First-principles data

When an O atom (bonded to H and C; donating an H bond to F) of intact adsorbed acetic acid on amorphous HfO2 with 6.7 F per nm² (coverage 0.84 per nm²) is calculated with PBEsol ΔSCF on r²SCAN+rVV10 geometries (remark: not checked against measurements; one small patch, and a learned potential made the glass; the surface is metastable, as it has a lower form; at best metastable, as a reacted form is lower; a bond of the surface opens), the O 1s core-level shift with respect to the O atom bound to H and C in gaseous AcOH is -0.09 eV.

We ran r²SCAN on HSE06 geometries on Sn on Ga's site next to a vacancy of Ga in zinc-blende GaAs [F-43m] (charge -1, spin 1/2, about C1 symmetry, nucleus: As with 3 Ga at 2.42 to 2.45 Å, 3.66 Å from the atom with the most spin) (remark: probably depends on the cell's size; sensitive to the k-mesh) and found that its eQV_zz/h at the ⁷⁵As nucleus is -49.9 MHz and its net spin within the atom's Voronoi cell is 0.045 electrons.

We ran LAK on r²SCAN geometries on an In atom (bonded to 5 O; 3.80 Å from the defect) at an O vacancy holding one H (charge -1; as H on metal; the missing O was bonded to 2 In and 2 Zn; nearest metals Zn at 1.8 Å, Zn at 1.9 Å, In at 2.1 Å, In at 2.6 Å and Zn at 3.7 Å) in amorphous In-Ga-Zn oxide (In:Ga:Zn = 3:1:1) (remark: such values missed their lab check, which had only other elements; a learned potential made the glass; it may ionize in a larger cell; metals trap two of the electrons, and in HSE06 such forms are almost never as stable as charge +1) and found that its C_Q(¹¹⁵In) is 116 MHz.

When a surface Ru atom (bonded to 9 Ru, and to C of the adsorbate; level with the adsorbate-free surface's top heavy atom) beside the adsorbed product of the step Ru(EtCp)2 → Ru(EtCp)* + EtCp* on pristine Ru(0001) (adsorption density 0.99 nm⁻²) is calculated with r²SCAN on r²SCAN+rVV10 geometries (remark: the product may have lower forms), the Bader charge on Ru in the ground state is 0.10 e and the final-state partial charge on Ru from Bader analysis, including the charge of the core hole is -0.21 e.

We ran r²SCAN on an O atom (bonded to 2 Ga and 1 Zn; to 1 In, 2 Ga and 1 Zn without the defect; 2.82 Å from the defect) at an O vacancy holding one H (charge +1; as H on metal; the missing O was bonded to 1 In and 2 Ga; nearest metals Ga at 1.8 Å, Ga at 2.2 Å, In at 3.3 Å, In at 3.4 Å and Ga at 3.5 Å) in amorphous multicomponent oxide with In, Ga and Zn cations in a mole ratio of 1:2:1 (remark: not checked against measurements; a learned potential made the glass; without the cell's charged background, about 0.2 eV higher per unit of positive charge; with the core hole its sign may differ) and found that its ΔEB(O 1s, initial state) with respect to the pristine-film O average is 0.10 eV and its O 1s BE shift (initial state only, same atom, defective minus pristine) is -0.04 eV.

We ran rev-vdW-DF2 on an ordered monolayer of the phosphonic acid C6H7O3P (R-PO(OH)2 → RPO3H* + ½ H2, R = phenyl) on pristine Ag(111) (packing density 3.97 molecules/nm², 2 per supercell) (remark: this kind of calculation missed its lab check; such tilts were far too large) and found that its average cant angle of the tails, measured from the surface normal is 30 degrees.

We ran HSE06+rVV10 on r²SCAN+rVV10 geometries on Sr single atom on pristine 1T-phase HfS2 monolayer, free-standing (remark: not checked against measurements; may not be converged; assumes that the spin changes freely) and found that its out-of-plane migration barrier through the layer from the landing site is 6.19 eV.

When adsorbed SiHCl2 on the Si-terminated (10-12) surface of TaSi2 at a preadsorbed Si coverage of 11.8 atoms nm⁻² (surface cell area 1.53 nm²) is calculated with rev-vdW-DF2 (remark: this method missed its lab check on clean surfaces), the energy of formation from HCl(g), SiH4(g) and H2(g) is -2.54 eV.

When CH2CCHC* dissociation to CHCCHC* + H* on the RuAl(110) surface exposing both Al and Ru is calculated with optB88-vdW//rev-vdW-DF2 (remark: not checked against measurements), the reaction energy with each species adsorbed separately is -0.25 eV.

We ran binary-encounter-Bethe (BEB) theory on Hartree-Fock orbitals with an ωB97M-V threshold on gaseous TeBr4 (name: tellurium tetrabromide) (remark: this method missed its lab check) and found that its peak electron-impact total ionization cross section (TICS) is 19.8 Å².

We ran r²SCAN molecular dynamics on one impact of a neutral 5 eV F atom on pristine (100) facet of TiN (normally incident, impact parameters 1.08 Å (N, at the top) and 1.12 Å (Ti, 0.2 Å below the top), 0 K, depth zero at the highest host atom, positive inward, negative outward) (remark: the total energy wasn't well conserved; one trajectory, not a mean) and found that its instantaneous slab kinetic energy (t = 1 fs) is 0.00 eV, its instantaneous slab kinetic energy (t = 7.9 fs) is 0.11 eV, its instantaneous slab kinetic energy (t = 14.7 fs) is 0.51 eV, its instantaneous slab kinetic energy (t = 23.2 fs) is 2.07 eV, its instantaneous slab kinetic energy (t = 26.2 fs) is 3.35 eV and its instantaneous slab kinetic energy (t = 39 fs) is 2.90 eV.

When one B atom adsorbed on bare NiSi(010) (Pnma, b < a and b < c) is calculated with transition-state theory on RPBE with r²SCAN+rVV10's prefactor (remark: the same calculation in r2SCAN+rVV10 missed its lab check on barriers; it lies within the top layers, so is no ordinary adatom; probably depends on the cell's size; the thin slab distorts; the surface is metastable, as it has a lower form; the prefactor is assumed, and may be tenfold off), the hopping rate per path in the second easiest direction at 25 °C is 8.8e-08 s⁻¹, the hopping rate per path in the second easiest direction at 100 °C is 0.00097 s⁻¹, the hopping rate per path in the second easiest direction at 250 °C is 39 s⁻¹ and the hopping rate per path in the second easiest direction at 400 °C is 14000 s⁻¹.

When a bilayer of GaSe-type Ga2SSe (S-Ga-Ga-Se from the bottom) on PtSe2 midway between AbC AccA and AbC BaaB stacking (stacking listed bottom to top, anions in uppercase, layers strained to a common in-plane lattice constant) is calculated with r²SCAN+rVV10 (remark: not checked against measurements), the energy relative to AbC AccA stacking is 14.95 meV per unit cell, the interlayer spacing d (between the facing atomic planes) is 3.267 Å and the dipole potential step (upper vacuum relative to lower vacuum) is 316.8 mV.

We ran PBE0-D3(BJ)//ωB97X-D3(BJ) on the reactant complex of the gas-phase silylation NiCl2 + Si2Cl6 → Ni(SiCl3)Cl + SiCl4 (triplet) (remark: not checked against measurements) and found that its relative enthalpy at 298 K (vs. separated reactants) is -38.1 kJ/mol.

We ran ωB97X-D3(BJ) on the reactant complex of the gas-phase ligand exchange PtH2(CH3)Cp + AlH3 → PtH3Cp + AlH2(CH3) (singlet) and found that its entropy change from the isolated reactants at 298 K and 1 bar is -144.8 J/(mol K), its d(Pt–Al) of the additional bond between the reactants is 2.78 Å, its order of the additional platinum-aluminum bond between the two reacting species from Mayer analysis is 0.32, its d(H–Al) of the additional bond between the reactants is 2.07 Å, its order of the additional hydrogen-aluminum bond between the two reacting species from Mayer analysis is 0.16 and its q_Hirshfeld (first reactant fragment) is 0.34 e.

We ran PBEsol on the band of the Si-N stretch of NH2 bonded to Si (3 modes per cell) at the reacting site before the step N-H* + Si(nPr)(OMe)3 → N-Si(nPr)(OMe)2* + MeOH on β-Si3N4(0001) covered with NH2 (6.0 nm⁻²) and NH (6.0 nm⁻²) (cell area 1.5 nm²) (remark: such values missed their lab check in r2SCAN+rVV10) and found that its intensity-weighted harmonic frequency ΣI_iω_i/ΣI_i is 827 cm⁻¹.

We ran r²SCAN molecular dynamics on the recoil ejection of MoN from the surface of clean Mo(100) surface after addition of 1.3 N/nm² (kick along the outward normal to the group MoN as a whole with ligands that it shared with its neighbours, which has 9 Mo-Mo and 4 N-Mo bonds to the surface and whose Mo lies 0.60 Å below the highest atom, 0.79 nm² cell at 0 K) (remark: this method missed its lab check on differences between elements' cohesive energies; r2SCAN probably overstates the slab's magnetism; the threshold for a recoil of one of its atoms alone could be quite different) and found that its threshold recoil energy (at which the Mo leaves as Mo) is 7.84 eV.

We ran ωB97M-V/C-PCM//B3LYP-D4 on the aqueous cleavage of the Zn-Se bond of Zn(OH)(H2O)2-SeH (a cluster model of ZnSe) by acid hydrolysis with H3O⁺ (3 further explicit waters, etchant at 1 mol/L, hydrolysis) (remark: this method missed its lab check; the change with temperature is unreliable; the metal has fewer neighbors than in many solids, so may react far more easily than its film; the metal may hold too few waters; ωB97M-V's barriers on metals are below measured ones) and found that its log10(k_Eyring/s⁻¹) per bond at 80 °C with 1 mol/L etchant is 5.3 and its log10(k_Eyring/s⁻¹) per bond at 160 °C with 1 mol/L etchant is 6.8.

We ran r²SCAN ΔSCF on r²SCAN+rVV10 geometries on an O atom (in C10H10Co2O4; bonded to C, and to Rh of the surface) of reacted dicobalt hexacarbonyl tert-butylacetylene (split into C10H10Co2O4 (on Rh) and 2 × CO (on Rh)) on pristine Rh(111) (adsorption density 1.01 nm⁻²) (remark: not checked against measurements; other products may be lower) and found that its initial-state part of the O 1s shift (relative to O bonded to C in gaseous CCTBA, after adding the adsorbate-free surface's work function) is -0.51 eV.

When P at a vacancy trap site in cubic tantalum [Im-3m] (vacancies in thermal equilibrium, PH3 and H2 partial pressures of 1 bar each, neglecting compound formation) is calculated with RPBE on rescaled r²SCAN geometries (remark: not checked against measurements; beyond the dilute limit, so only a formal value), the log₁₀ ceq (dissolved P atoms per host atom, T = 100 °C) is 5.4, the log₁₀ ceq (dissolved P atoms per host atom, T = 400 °C) is 3.8 and the log₁₀ ceq (dissolved P atoms per host atom, T = 800 °C) is 3.2.

We ran HSE06 on r²SCAN geometries on an O atom (bonded to 3 In and 1 Zn; 2.56 Å from the defect) at interstitial H (charge +1; as a hydroxyl; nearest metals Zn at 2.4 Å, In at 2.5 Å, Zn at 2.7 Å, In at 2.8 Å and Ga at 2.8 Å) in amorphous multicomponent oxide with In, Ga and Zn cations in a mole ratio of 3:1:2 (remark: such values missed their lab check; a learned potential made the glass) and found that its NQCC C_Q for ¹⁷O is -2.13 MHz.

When dissociation of adsorbed SiCl3 into SiCl2* and Cl* on the Ru/Si-terminated (110) surface of CsCl-type RuSi at an extra Si precoverage of 14.4 nm⁻² (surface cell area 0.97 nm²) is calculated with optB88-vdW//rev-vdW-DF2 (remark: the same calculation in rev-vdW-DF2 missed its lab check on clean surfaces' barriers; the clean surface's value is doubtful), the transition-state destabilization relative to the clean surface, both energies referenced to the gas (positive = less stable) is 0.46 eV.

When the reaction W-O + HF → W-F + H-O of one molecule with one W-O bond in amorphous-phase WO3 (bond with min. ETS among those tested) is calculated with rev-vdW-DF2 on r²SCAN+rVV10 geometries (remark: barely checked against measurements; a learned potential made the glass; its cells are open ones, with large voids; probably about 0.2 eV too low, to judge by coupled cluster on molecules; the search is unsure in glasses with a metal; the molecule may have easier ways to react; the attacked bond doesn't fully break; a higher saddle may lie on the way), the Ea (from the molecule's lowest state next to the bond) is 0.05 eV.

We ran LAK on r²SCAN geometries on a Ga atom (bonded to 4 O; 2.83 Å from the defect) at an O vacancy (charge +2; the missing O was bonded to 1 In, 2 Ga and 1 Zn; nearest metals In at 2.4 Å, Ga at 2.5 Å, Zn at 2.7 Å, Ga at 2.8 Å and Zn at 3.2 Å) in amorphous multicomponent oxide with In, Ga and Zn cations in a mole ratio of 1:4:1 (remark: such values missed their lab check; a learned potential made the glass; includes a lasting rearrangement of the glass) and found that its C_Q (e²qQ/h) of ⁷¹Ga is 15.9 MHz.